First-principles data

According to RPBE, H at the Σ5 symmetric tilt grain boundary on the (310) plane with [001] tilt axis in fcc Cu (area per solute atom of 0.81 nm²) (remark: the same calculation in r2SCAN missed its lab check) has a segregation energy from an interstitial site in bulk Cu (negative if bound) (most stable site) of -0.19 eV.